With r²SCAN on r²SCAN+rVV10 geometries, we obtain for intact adsorbed SO2 on bare Ru(0001) (coverage 0.99 per nm²) a post-adsorption work function φ of 5.26 eV.

Calculations on an Al dangling bond (backed by three N) (charge +1; 1.2 Å into the Al0.25Ga0.75N from the interface at the metal face (0001) of Al0.25Ga0.75N; nearest its centre are Al at 0.0 Å, N at 1.8 Å and N at 1.8 Å) in a stack of Al$_{0.25}$Ga$_{0.75}$N capped with Si$_3$N$_4$ on its polar surfaces with PBEsol on HSE06 geometries (remark: atoms' shifts narrowly missed their lab check; one small model of the interface) yield an initial-state contribution to the defect-induced Ga 2p binding-energy shift ΔE$_B$ of an individual atom 2.8 Å from the defect center (algebraically higher of 2 distinct shifts at that distance) of 0.58 eV, an initial-state Al 2p BE with the defect minus that without it, for one atom 3.2 Å from the defect center of 0.36 eV, an initial-state Ga 2p BE with the defect minus that without it, for one atom 3.2 Å from the defect center of 0.37 eV, a defect-induced initial-state Ga 2p binding-energy shift averaged over 3 atoms 3.3 Å from the defect center of 0.32 eV, an initial-state Ga 2p BE with the defect minus that without it, for one atom 3.4 Å from the defect center of 0.34 eV and an initial-state N 1s BE with the defect minus that without it, for one atom 3.6 Å from the defect center of 0.31 eV.

Calculations on the reaction [C5H14NSi]* + MoO2Cl2 → Cl* + [C5H14NSi]MoO2Cl* at a full inhibitor layer of (dimethylamino)trimethylsilane (bound by SiMe3(NMe2) → SiC5H14N* + ½ H2; 2.0 per nm²) on bare Co(0001) (1.47 nm² cell, gas at 10 Pa) with transition-state theory on r²SCAN+rVV10 (remark: not checked against measurements; an upper limit; other bonds change too; with estimated vibrations) yield a common logarithm of the net per-site reaction rate in s⁻¹ at 250 °C, competition from other reactions ignored of 4.2, a common logarithm of the net per-site reaction rate in s⁻¹ at 400 °C, competition from other reactions ignored of 4.2 and a common logarithm of the net per-site reaction rate in s⁻¹ at 550 °C, competition from other reactions ignored of 4.1.

With transition-state theory on ωB97M-V//r²SCAN+rVV10, we obtain for bis(tert-butylimido)bis(dimethylamido)molybdenum adsorbed on a full inhibitor layer of ethanol (bound by EtOH + OH* → C2H5O* + H2O; 5.4 per nm²) on amorphous Al$_2$O$_3$ film surface with an areal OH density of 7.2/nm² (cell footprint 1.11 nm²) (remark: not checked against measurements; crowded by its periodic images; one patch of a glass that a learned potential made; the slab has a lower form; with estimated vibrations) an activation energy of non-dissociative desorption at 250 °C (Arrhenius) of 0.85 eV, a 150 °C rate constant for desorption as the intact molecule, as log10(k/s⁻¹) of 9.6, a 250 °C rate constant for desorption as the intact molecule, as log10(k/s⁻¹) of 11.5 and a 350 °C rate constant for desorption as the intact molecule, as log10(k/s⁻¹) of 12.8.

With HSE06, we obtain for F-doped amorphous In-Ga-O (one F_O, In:Ga = 1:5) (at an O site with original bond lengths of 1.85 and 1.86 Å (Ga–O) and 2.18 Å (In–O)) (remark: a learned potential made the glass; not checked against measurements; one site in one model) an O vacancy filling energy relative to ½F$_2$ (q = 0 empty, q = +1 filled, E$_F$ at the CBM, negative if exothermic) of -3.90 eV and an O vacancy filling energy relative to ½F$_2$ (q = +2 empty, q = +1 filled, E$_F$ at the CBM, negative if exothermic) of -5.66 eV.

Calculations on the reaction O-H* + Hf(OtBu)4 → O-Hf(OtBu)3* + tBuOH (Hf(OtBu)4 = tetrakis(tert-butoxo)hafnium) at a full inhibitor layer of butylphosphonic acid (bound by BuPO3H2 + OH* → PC4H10O3* + H2O; 3.4 per nm²) on amorphous SiO2 with 4.1 OH per nm² (1.45 nm² cell, gas at 10 Pa) with transition-state theory on HSE06-D3(BJ)//r²SCAN+rVV10 (remark: not checked against measurements; crowded by its periodic images; from a constrained structure, not a true saddle; one patch of a glass that a learned potential made; other bonds change too; the final products' energy is unknown; the slab has a lower form; with estimated vibrations) yield a common logarithm of the net per-site reaction rate in s⁻¹ at 150 °C, competition from other reactions ignored of -85.0, a common logarithm of the net per-site reaction rate in s⁻¹ at 250 °C, competition from other reactions ignored of -70.4 and a common logarithm of the net per-site reaction rate in s⁻¹ at 350 °C, competition from other reactions ignored of -60.4.

Calculations on an adlayer of N(CH3)2 on Ni/Si-terminated NiSi(111) (1.16 nm² cell) with optB88-vdW//rev-vdW-DF2 (remark: not checked against measurements; the surface itself rearranges; a forced packing, past saturation) yield a mean formation energy per adsorbate at 6.0 per nm², referenced to CH$_4$(g), NH$_3$(g) and H$_2$(g) of 1.47 eV and a mean formation energy per adsorbate at 6.9 per nm², referenced to CH$_4$(g), NH$_3$(g) and H$_2$(g) of 1.97 eV.

With RPBE//rev-vdW-DF2, we obtain for the reaction CH3CC* + O* → CH2CC* + OH* on Mo(321) (remark: not checked against measurements) a reaction energy for separately adsorbed reactants and products of 0.44 eV.

Calculations on the reaction Si2H6(g) → Si2H5* + H* (dissociative adsorption) at neighbouring atoms of two dimers in one row (bare Ge and bare Ge) on bare Si(001)-2×1 surface (cell cross-section 2.36 nm² parallel to the surface) with r²SCAN+rVV10 (remark: not checked against measurements; a state with two lone dangling bonds may have a lower, spin-polarized form) yield a reaction energy ΔE, separated reactants → product of -1.79 eV.

With LC-ωPBE-D3(BJ)/SMD//B3LYP-D4, we obtain for the reaction of H$_3$O⁺(aq) with the SiO$_2$ model cluster SiF$_3$-OSi(OH)$_2$F that hydrolyzes the Si–O bond (with 3 extra explicit water molecules and 1 M etchant, via an associative route) (remark: this method missed its lab check; in ωB97M-V/SMD it lies below a neighboring minimum, so is no barrier from that side; probably too high, as the hydronium must stay beside the bond) a G$_{rel}$ of the 3rd TS (H transfer, T = 25 °C, zero at separated reactants) of 61.7 kJ/mol.

Calculations on an isolated O⁰–K⁰ atom pair (lowest-energy electronic solution found, vs. two non-interacting atoms) with scalar-relativistic Hartree-Fock (remark: not checked against measurements) yield an E$_{int}$ at R = 0.35 Å of 1002.9 eV, an E$_{int}$ at R = 0.4 Å of 731.4 eV, an E$_{int}$ at R = 0.45 Å of 551.8 eV, an E$_{int}$ at R = 0.5 Å of 421.9 eV, an E$_{int}$ at R = 0.6 Å of 240.5 eV and an E$_{int}$ at R = 0.7 Å of 135.0 eV.

With r²SCAN-D4/SMD//B3LYP-D4, we obtain for the Ga–P bond-breaking step in the wet etching of GaP (modeled by the Ga(OH)$_2$(H$_2$O)-PH$_2$ cluster) by CH3COOH(aq) (pathway with the entering group first bound to the metal, at 1 M etchant with 3 more explicit waters) (remark: this method missed its lab check; the change with temperature is unreliable; the metal has fewer neighbors than in many solids, so may react far more easily than its film; the metal may hold too few waters; ωB97M-V's barriers on metals are below measured ones) a log10(k$_{Eyring}$/s⁻¹) per bond at 80 °C with 1 mol/L etchant of 4.4.

With PBEsol, we obtain for magnesium- and titanium-codoped wurtzite Al$_{0.67}$Sc$_{0.33}$N, with 2.08% and 2.08% of cation sites occupied, respectively (unstressed, one Al$_{30}$Sc$_{16}$TiMgN$_{48}$ SQS, uniform polarity inversion across the flat-layer hexagonal state) (remark: not checked against measurements) a switching barrier E$_b$ of 41.9 meV per formula unit, an end-point energy difference of the switching path (final minus initial) at fixed dopant arrangement of 5.9 meV per formula unit and a spontaneous polarization P$_s$ (half the switched charge along c) of 105.8 μC/cm2.

With rev-vdW-DF2, we obtain for Zn in place of one Si atom in the top plane of the Si-terminated MnP-type RhSi(011) surface (axis convention b < a < c) a vertical position of Zn above the clean surface's outermost atoms of 0.30 Å, a Zn off-centering distance of 0.31 Å, a Zn–Rh NN distance of 2.53 Å, a Zn–Si NN distance of 2.63 Å, a Bader charge of the zinc atom of 0.32 e and a maximum host-atom displacement of 0.12 Å.

Calculations on Mo((CH3)3CN)2(CH3NCH2)(N(CH3)2) adsorbed on Mo/N-terminated β-Mo2N(001) with rev-vdW-DF2 (remark: the program warned about an electronic state) yield a total net Bader charge summed over the adsorbate atoms of -1.69 e, a ΔΦ (after minus before adsorption) at one adsorbate per 1.62 nm² of -0.86 eV and a largest harmonic frequency of the adsorbed species of 3180 cm-1.

With B2GP-PLYP-D3(BJ)//ωB97X-D3(BJ), we obtain for gaseous NiOI (name: iodooxonickel) (remark: not checked against measurements; includes a large, rough spin-orbit shift) a VIE of 9.62 eV.